Calculated properties

* HfSSe, 2D sheet: vdW-DF-cx (remark: doubtful: it includes the strain energy of another functional's geometry) alloy formation energy referenced to the corresponding HfS₂ and HfSe₂ sheets 1.885 meV atom⁻¹
* Hf₃S₅Se, 2D sheet: optB86b-vdW (remark: doubtful: it includes the strain energy of another functional's geometry) alloy formation energy referenced to the corresponding HfS₂ and HfSe₂ sheets -1.041 meV atom⁻¹